Calculated properties

| Crystal | Method | Remark | Jump rate per path over the step edge to the lower terrace at 25 °C [s⁻¹] | Jump rate per path over the step edge to the lower terrace at 100 °C [s⁻¹] | Jump rate per path over the step edge to the lower terrace at 250 °C [s⁻¹] | Jump rate per path over the step edge to the lower terrace at 400 °C [s⁻¹] |
|---|---|---|---|---|---|---|
| isolated Mg adatom at the B-type step (triangular microfacet) on Pt(111) | transition-state theory on PBEsol | the same calculation in r2SCAN+rVV10 missed its lab check on barriers | 36000 | 1.4e+06 | 9.6e+07 | 9.8e+08 |